Simulation summary

crystal & space group & functional & D(E) averaged from about 0.2 eV below to about 0.2 eV above E$_{F}$ [states/eV per atom] & mean magnitude of the group velocity on the Fermi surface [10⁵ m/s] & T$_{m}$ [K] & experimental value \\
\hline
hcp ruthenium & P6$_{3}$/mmc, #194 & PBEsol & 0.765 & 7.001 & 2700 & melting point 2333 °C, or 2606 K \\